When Co (P63/mmc) (under a constant hydrostatic pressure of 8 GPa, in tension along [0001], other stresses relaxed, stress and strain counted from the hydrostatic state) is calculated with PBEsol (remark: past the first instability in PBEsol), the d<sub>min</sub>(Co–Co) at peak stress (neighbor pairs of the unstrained lattice) is 2.35 Å and the d<sub>max</sub>(Co–Co) at peak stress over the neighbour pairs of the undeformed lattice is 2.85 Å.